DFT results

hybrid DFT (HSE06) run on Zn2Ag2Li2GeSiO8 in P-4, No. 81 finished: average volume per atom = 11.9 A^3/atom
r2SCAN+rVV10 run on BiBa3LiTe2 in Cmce, No. 64 finished: average volume per atom = 38.7 A^3/atom
DFT (r2SCAN) run on ZrTi2N3 in P-3m1 finished: average volume per atom = 10.3 A^3/atom
DFT (r2SCAN) run on Zn3PtMo6N2 in R32, No. 155 finished: average volume per atom = 13.1 A^3/atom